1. H/Si(001)-(2×1), H-covered everywhere but the reaction site, reaction Br* + H* → HBr(g) (recombinative desorption) at the two atoms of one dimer (Ge-Br and Ge-H), slab model with a 2.36 nm² lateral cell: ωB97M-V//r²SCAN+rVV10 (remark: r2SCAN+rVV10 missed its lab check on barriers; the saddle may be that of another motion) barrier height 2.07 eV, reverse reaction barrier relative to the adsorbed product state 0.03 eV, overall barrier height, largest energy difference between any state and a later, higher one, counting desorption 2.48 eV
2. α-cristobalite SiO2(101), θ(F) = 4.9 nm⁻², etch step (*O)3SiF + CF3(g) → (*O)2SiF• + *OCF3 (CF3• breaking the Si-O back bond, from the O side), periodic surface cell, 1.63 nm² in area: ωB97M-V//r²SCAN+rVV10 (remark: r2SCAN+rVV10 missed its lab check on barriers; semilocal DFT tends to lower or remove radicals' barriers) activation energy from the adsorbed state 3.33 eV, relative energy of the transition state, with the separated reactants as zero 3.13 eV, overall energy barrier (largest energy rise from any state to any later state) 3.33 eV
3. Si(111), with one OH on each top Si atom, reaction O-H* + SiMe3(NMe2) → O-SiMe3* + HNMe2 (first ligand exchange), slab model with a 1.15 nm² lateral cell: RPBE//r²SCAN+rVV10 (remark: r2SCAN+rVV10 missed its lab check on barriers) activation energy from the adsorbed state 0.90 eV, ΔE‡ measured from the infinitely separated reactants 1.07 eV, reverse reaction barrier relative to the adsorbed product state 1.28 eV, overall barrier height, largest energy difference between any state and a later, higher one, counting desorption 1.26 eV
4. hydrogenated amorphous silicon carbonitride (SiCN:H) with 39% H (modelled as Si36N22C28H54), reaction Si-CH3 + HF → Si-F + CH4 of one molecule with one Si-CH3 bond, at the bond with the lowest transition state found: r²SCAN+rVV10 (remark: barely checked against measurements; the glass is a bond-switching model; probably about 0.2 eV too low, to judge by coupled cluster on molecules) activation energy relative to the molecule's lowest-energy state next to the bond 1.79 eV
5. amorphous Si3N4, surface groups: 4.3 NH2/nm² + 4.3 NH/nm², reaction N-H* + SnCl4 → N-SnCl3* + HCl, 1.16 nm² of surface per supercell: optB88-vdW//r²SCAN+rVV10 (remark: r2SCAN+rVV10 missed its lab check on barriers; its edge-sharing tetrahedra may be unusually reactive; one patch of a glass that a learned potential made; the saddle may be that of another motion; the slab has a lower form) activation barrier from the adsorbed state 0.76 eV, transition-state level, with the zero of energy at the separated reactants -0.82 eV, highest barrier measured from an on-path minimum 0.90 eV
6. H/AlN(0001), reaction AlCl3(g) + H* → AlCl2* + HCl(g) (exchange with a surface group; the molecule's Cl atom bonds to the surface group's H atom, and the rest of the molecule stays on the surface) at a surface Al atom, H on 3 of every 4 surface atoms, 1.00 nm² slab cell: rev-vdW-DF2//r²SCAN+rVV10 (remark: not checked against measurements; a higher saddle may lie on the way; a lower path may exist; the barrier may be largely the molecule's release from another site) activation energy from the adsorbed state 2.69 eV, ΔE‡ measured from the infinitely separated reactants -0.10 eV, reverse reaction barrier relative to the adsorbed product state 0.59 eV
7. hydroxylated alpha-Al2O3 (0001) surface with 15.3 bridging OH groups per square nanometre, reaction O-H* + GaMe3 → O-GaMe2* + CH4 (first ligand exchange), slab model with a 1.37 nm² lateral cell: HSE06-D3(BJ)//r²SCAN+rVV10 (remark: r2SCAN+rVV10 missed its lab check on barriers) activation energy from the adsorbed state 1.18 eV, ΔE‡ measured from the infinitely separated reactants -0.06 eV, reverse reaction barrier relative to the adsorbed product state 1.33 eV, overall barrier height, largest energy difference between any state and a later, higher one, counting desorption 1.18 eV
8. W(110) with 3.5 F per nm² on its terrace, etch step *WO + *F → WOF(g) (the W is an adatom, and takes F from the terrace), 1.13 nm² cell: RPBE//r²SCAN+rVV10 (remark: not checked against measurements; a higher saddle may lie on the way; the saddle may be that of another motion) activation energy barrier 0.27 eV, activation energy of the reverse reaction, measured from the adsorbed products 1.18 eV
9. bare Ru(0001) slab, reaction C4H9S* → C4H8 + SH* at a full inhibitor layer of butanethiol (bound by BuSH → C4H9S* + ½ H2; 5.7 per nm²), 1.57 nm² of surface per supercell: RPBE//r²SCAN+rVV10 (remark: r2SCAN+rVV10 missed its lab check on layers' densities and losses; a lower path may exist) activation energy E_a 1.53 eV
10. hydroxylated m-ZrO2(-111) with 4.5 bridging OH/nm², reaction Mo(NMe2)4 → Mo(NMe2)3* + NMe2* (with further changes of bonds; Mo(NMe2)4 = tetrakis(dimethylamido)molybdenum), 1.33 nm² of surface per supercell: r²SCAN+rVV10 (remark: this method missed its lab check on barriers; a lower path may exist; includes a rearrangement of the surface; its electronic state is in doubt) activation barrier from the adsorbed state 1.49 eV
11. amorphous TiO2 surface bearing 4.1 OH groups per nm², reaction O-H* + butanal → O-(butanal·H)*, 1.46 nm² of surface per supercell: HSE06-D3(BJ)//r²SCAN+rVV10 (remark: r2SCAN+rVV10 missed its lab check on barriers; one patch of a glass that a learned potential made) activation barrier from the adsorbed state 0.59 eV, transition-state level, with the zero of energy at the separated reactants -0.64 eV
12. amorphous HfO2 surface bearing 6.7 OH groups per nm², reaction C6H5S* + H2O → PhSH + OH* at a full inhibitor layer of benzenethiol (bound by PhSH + OH* → C6H5S* + H2O; 4.2 per nm²), 1.19 nm² of surface per supercell: rev-vdW-DF2//r²SCAN+rVV10 (remark: r2SCAN+rVV10 missed its lab check on layers' densities and losses; a higher saddle may lie on the way; an unconfirmed saddle; one patch of a glass that a learned potential made; the top comes before the co-reactant splits) activation barrier from the adsorbed state 1.24 eV, transition-state level, with the zero of energy at the separated reactants 0.27 eV
13. bare Si0.75Ge0.25(001)-2×1 surface, epitaxially strained to silicon (−1.0%), reaction AsH3(g) → AsH2* + H* (dissociative adsorption; AsH2 goes to the Si atom and H to the Ge atom) at the two atoms of one dimer (bare Si and bare Ge), slab model with a 2.36 nm² lateral cell: rev-vdW-DF2//r²SCAN+rVV10 (remark: r2SCAN+rVV10 missed its lab check on barriers; one random arrangement of the alloy) activation energy from the adsorbed state 0.71 eV, ΔE‡ measured from the infinitely separated reactants -0.12 eV, activation energy for the back reaction 1.59 eV
14. otherwise H-covered 4H-SiC(11-20), reaction SiHCl3(g) → SiHCl2* + Cl* (dissociative adsorption; SiHCl2 goes to the C atom and Cl to the Si atom) at two bonded surface atoms (bare Si and bare C), slab model with a 1.07 nm² lateral cell: ωB97M-V//r²SCAN+rVV10 (remark: r2SCAN+rVV10 missed its lab check on barriers) activation energy from the adsorbed state 0.10 eV, ΔE‡ measured from the infinitely separated reactants -0.54 eV, activation energy for the back reaction 2.12 eV, overall activation energy, largest rise from any state to a later one 0.10 eV
15. bare (100) face of TiN, reaction C2H5O* + H2O → EtOH + OH* at a full inhibitor layer of ethanol (bound by EtOH → C2H5O* + ½ H2; 6.7 per nm²), 1.78 nm² of surface per supercell: optB88-vdW//r²SCAN+rVV10 (remark: r2SCAN+rVV10 missed its lab check on layers' densities and losses; the reference surface relaxed to a lower form) activation barrier from the adsorbed state 0.20 eV, transition-state level, with the zero of energy at the separated reactants -0.73 eV, reaction energy before product desorption, relative to the separated reactants -0.74 eV, overall energy change of reaction from isolated reactants to isolated products 0.58 eV, E_des of the gaseous product 1.32 eV
16. otherwise clean Ge(001)-2×1 with one As atom as the first atom's dimer partner, reaction Cl* + H* → HCl(g) (recombinative desorption) at neighbouring atoms of two dimers in one row (Ge-Cl and Ge-H), slab model with a 2.56 nm² lateral cell: RPBE//r²SCAN+rVV10 (remark: r2SCAN+rVV10 missed its lab check on barriers; no saddle was found) barrier height 1.39 eV
17. bare (100)-oriented MgO substrate, etch step CH3Cl(g) → CH3 (on 1 O) + Cl (on 1 Mg) (CH3Cl breaking its C-Cl bond), simulation box with 1.41 nm² in-plane area: r²SCAN+rVV10 (remark: not checked against measurements) activation energy from the adsorbed state 1.75 eV, transition-state energy minus the sum of the isolated reactant energies 1.35 eV, energy barrier for the reverse reaction 1.73 eV, overall activation energy (maximum energy increase from any state to any subsequent state) 1.75 eV
18. unpassivated Ir(111) surface, reaction ZnEt* → Zn* + Et* (further dissociation; following ZnEt2 → ZnEt* + Et*; the grafted Zn is bonded to three Ir of the surface), slab model with a 1.02 nm² lateral cell: r²SCAN+rVV10 (remark: not checked against measurements) barrier height 0.32 eV, activation energy for the back reaction 0.20 eV
19. bare Mo(110) slab, reaction MoCl5 → MoCl4* + Cl* at a full inhibitor layer of methanethiol (bound by MeSH → CH3S* + ½ H2; 7.8 per nm²), less one molecule per cell,, 1.54 nm² of surface per supercell: optB88-vdW//r²SCAN+rVV10 (remark: not checked against measurements; from a constrained structure, not a true saddle; the adsorbed precursor is ionized, so this holds only at about one per cell; the inhibitors move aside, over an unknown barrier) activation barrier from the adsorbed state 1.22 eV